Calculated properties

We ran ωB97M-V//ωB97X-D3(BJ) on the gas-phase dissociation TiF4(C2H4)⁺ (in loosely held pieces) → TiF3(C2H4)⁺ + F (remark: not checked against measurements) and found that its D(0 K) is 3.03 eV.
We ran ωB97M-V//ωB97X-D3(BJ) on the gas-phase dissociation Me2NNH2⁺ → (CH3)2NNH⁺ + H (parent molecule: 1,1-dimethylhydrazine) (remark: not checked against measurements) and found that its D(0 K) is 2.71 eV.